Computed values

According to HSE06 hybrid DFT, FeAuGa<sub>2</sub> in Pmma has a net spin moment of 0.57 μ_B/atom. At the DFT (PBEsol) level, V6AlGa in P-4m2 (2 + 2 superlattice) (remark: doubtful) shows a net spin moment of 0.11 μ_B/atom. At the HSE03 level, Ti<sub>3</sub>Pb in Pm-3n shows a net spin moment of 0.92 μ_B/atom. According to rev-vdW-DF2+SOC, SmBiO<sub>2</sub>Br<sub>2</sub> in P4mm (1/1 superlattice) has a net spin moment of 0.83 μ_B/atom. At the optB88-vdW+SOC level, Pt<sub>4</sub>CoNi in P4/nmm shows a net spin moment of 0.60 μ_B/atom. At the DFT-LDA level, CrIr<sub>3</sub> in Pm-3m shows a net spin moment of 0.26 μ_B/atom. According to mBEEF, La2Ce2Au3Ga in Pmm2 (1 + 1 superlattice) has a net spin moment of 0.39 μ_B/atom. According to DFT (PBEsol), CoPdMnNi in R3m (1 + 1 superlattice) (remark: doubtful) has a net spin moment of 0.27 μ_B/atom. According to DFT (PBEsol), Zr<sub>2</sub>Mn<sub>2</sub>Zn<sub>6</sub>CuHg in R3m (1/1 superlattice) has a net spin moment of 0.25 μ_B/atom. According to DFT (PBEsol), Rh<sub>6</sub>CoNi in P4/mmm (1/1 superlattice) (remark: doubtful) has a net spin moment of 0.54 μ_B/atom. At the r²SCAN-L level, MnRhZn2 in P4/mmm shows a net spin moment of 1.02 μ_B/atom. Measurements on Co (Fm-3m) find a saturation moment per atom of 1.7 μB (fcc, approximate value). At the r2SCAN meta-GGA level, beta-cobalt shows a net spin moment of 1.82 μ_B/atom. According to r²SCAN-L, K<sub>2</sub>RuI<sub>6</sub> in Fm-3m has a net spin moment of 0.22 μ_B/atom. At the rVV10 level, Ni<sub>4</sub>Au in Immm shows a net spin moment of 0.43 μ_B/atom. According to HSE12s, Ca<sub>2</sub>VO<sub>3</sub> in P-3m1 (remark: not the ground state) has a net spin moment of 0.50 μ_B/atom. According to DFT (PBEsol), BaMg<sub>2</sub>Co in Cmcm has a net spin moment of 0.08 μ_B/atom.